Computed values

HSE06 on r2SCAN geometries run on non-crystalline In–Ga–Zn oxide with [In]:[Ga]:[Zn] = 5:1:3, O vacancy (charge +1; the missing O was bonded to 4 In; nearest metals In at 2.0 Å, In at 2.3 Å, In at 2.4 Å, In at 2.6 Å and In at 3.7 Å) (remark: not checked against measurements; a learned potential made the glass; it may ionize in a larger cell; this form is never the stable one in HSE06) finished: rms width of the whole ESR spectrum from In, Ga and H hyperfine coupling = 369.2 mT, overall ESR hyperfine broadening from In, Ga and H nuclei (standard deviation σ, single dominant nucleus excluded) = 24.3 mT, unpaired-spin participation ratio relative to the cell size (about 170 atoms) = 0.035
LAK on r2SCAN geometries run on non-crystalline In–Ga–Zn oxide with [In]:[Ga]:[Zn] = 1:3:2, O vacancy (charge +1; the missing O was bonded to 2 In, 1 Ga and 1 Zn; nearest metals In at 1.7 Å, Ga at 1.8 Å, Zn at 2.6 Å, In at 2.6 Å and Ga at 3.7 Å) (remark: not checked against measurements; a learned potential made the glass; this form is never the stable one in HSE06) finished: rms width of the whole ESR spectrum from In, Ga and H hyperfine coupling = 305.3 mT, overall ESR hyperfine broadening from In, Ga and H nuclei (standard deviation σ, single dominant nucleus excluded) = 8.5 mT, unpaired-spin participation ratio relative to the cell size (about 170 atoms) = 0.048
r2SCAN run on a-InGaO (In:Ga = 1:2), O vacancy (charge +1; the missing O was bonded to 4 Ga; nearest metals Ga at 1.9 Å, Ga at 2.3 Å, Ga at 2.3 Å, Ga at 2.4 Å and Ga at 3.2 Å) (remark: not checked against measurements; a learned potential made the glass; this form is never the stable one in HSE06) finished: rms width of the whole ESR spectrum from In, Ga and H hyperfine coupling = 81.4 mT, overall ESR hyperfine broadening from In, Ga and H nuclei (standard deviation σ, single dominant nucleus excluded) = 5.6 mT, unpaired-spin participation ratio relative to the cell size (about 180 atoms) = 0.036
HSE06 on r2SCAN geometries run on amorphous In-Ga-Zn oxide (In:Ga:Zn = 1:3:6), O vacancy (charge +1; the missing O was bonded to 4 Zn; nearest metals Zn at 1.8 Å, Zn at 2.1 Å, Zn at 2.7 Å, Zn at 2.8 Å and Ga at 3.5 Å) (remark: not checked against measurements; a learned potential made the glass; this form is never the stable one in HSE06) finished: rms width of the whole ESR spectrum from In, Ga and H hyperfine coupling = 11.6 mT, overall ESR hyperfine broadening from In, Ga and H nuclei (standard deviation σ, single dominant nucleus excluded) = 4.9 mT, unpaired-spin participation ratio relative to the cell size (about 150 atoms) = 0.044
r2SCAN run on amorphous InGaZnO4 of low density (4.75 g/cm³), O vacancy holding one H (charge 0; as H on metal; the missing O was bonded to 2 In and 1 Zn; nearest metals Zn at 1.7 Å, In at 2.3 Å, In at 2.4 Å, Ga at 3.2 Å and Ga at 3.7 Å) (remark: not checked against measurements; a learned potential made the glass; this form is never the stable one in HSE06) finished: rms width of the whole ESR spectrum from In, Ga and H hyperfine coupling = 493.1 mT, overall ESR hyperfine broadening from In, Ga and H nuclei (standard deviation σ, single dominant nucleus excluded) = 34.8 mT, unpaired-spin participation ratio relative to the cell size (about 170 atoms) = 0.034
r2SCAN run on non-crystalline In–Ga–Zn oxide with [In]:[Ga]:[Zn] = 2:1:1, O vacancy (charge +1; the missing O was bonded to 2 In and 1 Ga; nearest metals Ga at 1.8 Å, In at 2.1 Å, In at 2.4 Å, In at 2.8 Å and Ga at 3.4 Å) (remark: not checked against measurements; a learned potential made the glass; this form is never the stable one in HSE06) finished: rms width of the whole ESR spectrum from In, Ga and H hyperfine coupling = 199.5 mT, overall ESR hyperfine broadening from In, Ga and H nuclei (standard deviation σ, single dominant nucleus excluded) = 20.9 mT, unpaired-spin participation ratio relative to the cell size (about 170 atoms) = 0.061
LAK on r2SCAN geometries run on amorphous Ga-Zn oxide (Ga:Zn = 5:1), O vacancy (charge +1; the missing O was bonded to 3 Ga; nearest metals Ga at 1.5 Å, Ga at 1.9 Å, Ga at 2.2 Å, Ga at 3.2 Å and Ga at 3.6 Å) (remark: not checked against measurements; a learned potential made the glass; this form is never the stable one in HSE06) finished: rms width of the whole ESR spectrum from In, Ga and H hyperfine coupling = 70.7 mT, overall ESR hyperfine broadening from In, Ga and H nuclei (standard deviation σ, single dominant nucleus excluded) = 37.2 mT, unpaired-spin participation ratio relative to the cell size (about 170 atoms) = 0.046
LAK on r2SCAN geometries run on a-GaZnO (Ga:Zn = 1:5), O vacancy (charge +1; the missing O was bonded to 4 Zn; nearest metals Zn at 1.5 Å, Zn at 2.0 Å, Zn at 2.0 Å, Zn at 2.9 Å and Zn at 3.5 Å) (remark: not checked against measurements; a learned potential made the glass; this form is never the stable one in HSE06) finished: rms width of the whole ESR spectrum from In, Ga and H hyperfine coupling = 0.3 mT, overall ESR hyperfine broadening from In, Ga and H nuclei (standard deviation σ, single dominant nucleus excluded) = 0.2 mT, unpaired-spin participation ratio relative to the cell size (about 150 atoms) = 0.085
HSE06 on r2SCAN geometries run on non-crystalline In–Ga–Zn oxide with [In]:[Ga]:[Zn] = 2:3:1, O vacancy (charge +1; the missing O was bonded to 1 In and 2 Ga; nearest metals Ga at 1.7 Å, In at 2.1 Å, Ga at 2.6 Å, Ga at 2.6 Å and Ga at 3.4 Å) (remark: not checked against measurements; a learned potential made the glass; this form is never the stable one in HSE06) finished: rms width of the whole ESR spectrum from In, Ga and H hyperfine coupling = 109.4 mT, overall ESR hyperfine broadening from In, Ga and H nuclei (standard deviation σ, single dominant nucleus excluded) = 37.1 mT, unpaired-spin participation ratio relative to the cell size (about 170 atoms) = 0.028
LAK on r2SCAN geometries run on a-InGaO (In:Ga = 2:1), O vacancy (charge +1; the missing O was bonded to 1 In and 2 Ga; nearest metals Ga at 2.1 Å, Ga at 2.5 Å, In at 2.6 Å, In at 3.3 Å and Ga at 3.3 Å) (remark: not checked against measurements; a learned potential made the glass; it may ionize in a larger cell; this form is never the stable one in HSE06) finished: rms width of the whole ESR spectrum from In, Ga and H hyperfine coupling = 105.6 mT, overall ESR hyperfine broadening from In, Ga and H nuclei (standard deviation σ, single dominant nucleus excluded) = 42.5 mT, unpaired-spin participation ratio relative to the cell size (about 180 atoms) = 0.037
HSE06 on r2SCAN geometries run on amorphous Ga-Zn oxide (Ga:Zn = 2:1), O vacancy holding two H (charge +1; as two H on metals; the missing O was bonded to 2 Ga and 2 Zn; nearest metals Ga at 2.2 Å, Zn at 2.4 Å, Ga at 2.4 Å, Zn at 2.6 Å and Ga at 3.6 Å) (remark: not checked against measurements; a learned potential made the glass; this form is never the stable one in HSE06) finished: rms width of the whole ESR spectrum from In, Ga and H hyperfine coupling = 18.4 mT, overall ESR hyperfine broadening from In, Ga and H nuclei (standard deviation σ, single dominant nucleus excluded) = 7.6 mT, unpaired-spin participation ratio relative to the cell size (about 170 atoms) = 0.033
LAK on r2SCAN geometries run on a-GaZnO (Ga:Zn = 1:1), O vacancy (charge +1; the missing O was bonded to 1 Ga and 3 Zn; nearest metals Zn at 1.6 Å, Zn at 1.7 Å, Zn at 2.4 Å, Ga at 3.1 Å and Ga at 3.3 Å) (remark: not checked against measurements; a learned potential made the glass; this form is never the stable one in HSE06) finished: rms width of the whole ESR spectrum from In, Ga and H hyperfine coupling = 2.1 mT, overall ESR hyperfine broadening from In, Ga and H nuclei (standard deviation σ, single dominant nucleus excluded) = 1.5 mT, unpaired-spin participation ratio relative to the cell size (about 160 atoms) = 0.048
r2SCAN run on non-crystalline In–Ga–Zn oxide with [In]:[Ga]:[Zn] = 2:1:3, O vacancy (charge +1; the missing O was bonded to 1 In, 1 Ga and 1 Zn; nearest metals Ga at 2.0 Å, Zn at 2.2 Å, In at 2.3 Å, In at 2.9 Å and Zn at 3.2 Å) (remark: not checked against measurements; a learned potential made the glass; this form is never the stable one in HSE06) finished: rms width of the whole ESR spectrum from In, Ga and H hyperfine coupling = 67.0 mT, overall ESR hyperfine broadening from In, Ga and H nuclei (standard deviation σ, single dominant nucleus excluded) = 24.1 mT, unpaired-spin participation ratio relative to the cell size (about 160 atoms) = 0.050
LAK on r2SCAN geometries run on non-crystalline In–Ga–Zn oxide with [In]:[Ga]:[Zn] = 1:1:2, interstitial H (charge 0; as H on metal; nearest metals Zn at 1.7 Å, In at 2.2 Å, Zn at 2.4 Å, Zn at 2.6 Å and Zn at 3.2 Å) (remark: not checked against measurements; a learned potential made the glass; the structure isn't a minimum in HSE06; this form is never the stable one in HSE06) finished: rms width of the whole ESR spectrum from In, Ga and H hyperfine coupling = 20.1 mT, overall ESR hyperfine broadening from In, Ga and H nuclei (standard deviation σ, single dominant nucleus excluded) = 13.6 mT, unpaired-spin participation ratio relative to the cell size (about 160 atoms) = 0.048
HSE06 on r2SCAN geometries run on non-crystalline In–Ga–Zn oxide with [In]:[Ga]:[Zn] = 10:1:1, interstitial H (charge 0; as H on metal; nearest metals Zn at 1.7 Å, In at 2.2 Å, In at 2.8 Å, In at 3.0 Å and Ga at 3.2 Å) (remark: not checked against measurements; a learned potential made the glass; the structure isn't a minimum in HSE06; this form is never the stable one in HSE06) finished: rms width of the whole ESR spectrum from In, Ga and H hyperfine coupling = 25.3 mT, overall ESR hyperfine broadening from In, Ga and H nuclei (standard deviation σ, single dominant nucleus excluded) = 19.5 mT, unpaired-spin participation ratio relative to the cell size (about 180 atoms) = 0.033
LAK on r2SCAN geometries run on a-InGaO (In:Ga = 1:5), O vacancy holding one H (charge 0; as H on metal; the missing O was bonded to 3 Ga; nearest metals Ga at 1.8 Å, Ga at 1.9 Å, Ga at 2.2 Å, Ga at 3.3 Å and In at 3.9 Å) (remark: not checked against measurements; a learned potential made the glass; the structure isn't a minimum in HSE06; this form is never the stable one in HSE06) finished: rms width of the whole ESR spectrum from In, Ga and H hyperfine coupling = 571.0 mT, overall ESR hyperfine broadening from In, Ga and H nuclei (standard deviation σ, single dominant nucleus excluded) = 12.2 mT, unpaired-spin participation ratio relative to the cell size (about 180 atoms) = 0.030
r2SCAN run on non-crystalline In–Ga–Zn oxide with [In]:[Ga]:[Zn] = 1:1:4, interstitial H (charge 0; as H on metal; nearest metals Zn at 1.8 Å, Zn at 1.9 Å, Zn at 2.9 Å, Zn at 2.9 Å and Ga at 3.2 Å) (remark: not checked against measurements; a learned potential made the glass; this form is never the stable one in HSE06) finished: rms width of the whole ESR spectrum from In, Ga and H hyperfine coupling = 14.5 mT, overall ESR hyperfine broadening from In, Ga and H nuclei (standard deviation σ, single dominant nucleus excluded) = 1.3 mT, unpaired-spin participation ratio relative to the cell size (about 160 atoms) = 0.032
LAK on r2SCAN geometries run on a-InZnO (In:Zn = 1:3), O vacancy (charge +1; the missing O was bonded to 2 In and 2 Zn; nearest metals In at 1.8 Å, Zn at 2.3 Å, In at 2.6 Å, Zn at 3.2 Å and Zn at 3.3 Å) (remark: not checked against measurements; a learned potential made the glass; it may ionize in a larger cell; this form is never the stable one in HSE06) finished: rms width of the whole ESR spectrum from In, Ga and H hyperfine coupling = 437.5 mT, overall ESR hyperfine broadening from In, Ga and H nuclei (standard deviation σ, single dominant nucleus excluded) = 12.2 mT, unpaired-spin participation ratio relative to the cell size (about 150 atoms) = 0.045
LAK on r2SCAN geometries run on non-crystalline In–Ga–Zn oxide with [In]:[Ga]:[Zn] = 5:1:6, O vacancy (charge +1; the missing O was bonded to 2 In and 1 Ga; nearest metals Ga at 1.6 Å, In at 2.0 Å, Zn at 3.2 Å, Zn at 3.3 Å and In at 3.3 Å) (remark: not checked against measurements; a learned potential made the glass; this form is never the stable one in HSE06) finished: rms width of the whole ESR spectrum from In, Ga and H hyperfine coupling = 149.6 mT, overall ESR hyperfine broadening from In, Ga and H nuclei (standard deviation σ, single dominant nucleus excluded) = 27.0 mT, unpaired-spin participation ratio relative to the cell size (about 160 atoms) = 0.059
LAK on r2SCAN geometries run on amorphous In-Ga-Zn oxide (In:Ga:Zn = 1:2:1), O vacancy (charge +1; the missing O was bonded to 1 In, 1 Ga and 1 Zn; nearest metals Ga at 1.9 Å, Zn at 2.0 Å, In at 2.9 Å, Ga at 3.1 Å and Ga at 3.2 Å) (remark: not checked against measurements; a learned potential made the glass; this form is never the stable one in HSE06) finished: rms width of the whole ESR spectrum from In, Ga and H hyperfine coupling = 94.5 mT, overall ESR hyperfine broadening from In, Ga and H nuclei (standard deviation σ, single dominant nucleus excluded) = 6.6 mT, unpaired-spin participation ratio relative to the cell size (about 170 atoms) = 0.034
r2SCAN run on amorphous In-Zn oxide (In:Zn = 5:1), O vacancy (charge +1; the missing O was bonded to 4 In; nearest metals In at 1.9 Å, In at 2.1 Å, In at 2.4 Å, In at 2.9 Å and In at 3.7 Å) (remark: not checked against measurements; a learned potential made the glass; it may ionize in a larger cell; this form is never the stable one in HSE06) finished: rms width of the whole ESR spectrum from In, Ga and H hyperfine coupling = 310.8 mT, overall ESR hyperfine broadening from In, Ga and H nuclei (standard deviation σ, single dominant nucleus excluded) = 54.3 mT, unpaired-spin participation ratio relative to the cell size (about 170 atoms) = 0.062
HSE06 on r2SCAN geometries run on non-crystalline In–Ga–Zn oxide with [In]:[Ga]:[Zn] = 2:1:2, O vacancy (charge +1; the missing O was bonded to 3 In and 1 Ga; nearest metals Ga at 1.8 Å, In at 2.4 Å, In at 2.4 Å, In at 2.5 Å and Ga at 3.6 Å) (remark: not checked against measurements; a learned potential made the glass; this form is never the stable one in HSE06) finished: rms width of the whole ESR spectrum from In, Ga and H hyperfine coupling = 95.3 mT, overall ESR hyperfine broadening from In, Ga and H nuclei (standard deviation σ, single dominant nucleus excluded) = 18.3 mT, unpaired-spin participation ratio relative to the cell size (about 160 atoms) = 0.034
LAK on r2SCAN geometries run on non-crystalline In–Ga–Zn oxide with [In]:[Ga]:[Zn] = 2:2:1, interstitial H (charge 0; as H on metal; nearest metals In at 2.3 Å, Ga at 2.3 Å, In at 2.4 Å, Ga at 2.4 Å and Ga at 2.9 Å) (remark: not checked against measurements; a learned potential made the glass; this form is never the stable one in HSE06) finished: rms width of the whole ESR spectrum from In, Ga and H hyperfine coupling = 30.7 mT, overall ESR hyperfine broadening from In, Ga and H nuclei (standard deviation σ, single dominant nucleus excluded) = 22.2 mT, unpaired-spin participation ratio relative to the cell size (about 170 atoms) = 0.026
r2SCAN run on amorphous Ga-Zn oxide (Ga:Zn = 1:2), O vacancy (charge +1; the missing O was bonded to 3 Ga; nearest metals Ga at 1.6 Å, Ga at 1.9 Å, Ga at 2.4 Å, Zn at 3.5 Å and Zn at 3.7 Å) (remark: not checked against measurements; a learned potential made the glass; this form is never the stable one in HSE06) finished: rms width of the whole ESR spectrum from In, Ga and H hyperfine coupling = 48.8 mT, overall ESR hyperfine broadening from In, Ga and H nuclei (standard deviation σ, single dominant nucleus excluded) = 33.4 mT, unpaired-spin participation ratio relative to the cell size (about 160 atoms) = 0.055